Computed values

## UAu4Al (F-43m)
HSE06 results
theoretical band-gap energy: 0.00 eV

## HfTaSnTe6 (P3m1), +3% uniaxial strain along [1-100]
rev-vdW-DF2 results
theoretical band-gap energy: 0.00 eV

## C8H10N14O4 (P-1), +1% biaxial strain in the (001) plane
PBEsol0 results
theoretical band-gap energy: 3.86 eV

## C2H6Br2SSe (No. 14), external pressure of 1 GPa
LDA results
theoretical band-gap energy: 2.06 eV

## K2HgCl4 (No. 12)
MS1 results
theoretical band-gap energy: 2.89 eV

## HfSe (No. 194), lattice fixed to that of TiSe
HSE06 results
theoretical band-gap energy: 0.00 eV

## GaPbIO6 (No. 149)
B3LYP results
theoretical band-gap energy: 3.43 eV

## CsCdAlP2 (No. 12)
HSEsol results
theoretical band-gap energy: 1.65 eV

## strontium metavanadate (No. 162)
B3LYP results
theoretical band-gap energy: 3.30 eV

## OsC4O4 (No. 72)
CAM-B3LYP results
theoretical band-gap energy: 5.97 eV

## neptunium tetrabromide (No. 141)
PBEsol+U results
theoretical band-gap energy: 0.84 eV

## ordered MgMnS1.5Te0.5 (No. 160), lattice fixed to that of Mg2Hg2S3Te
PBEsol results
theoretical band-gap energy: 0.54 eV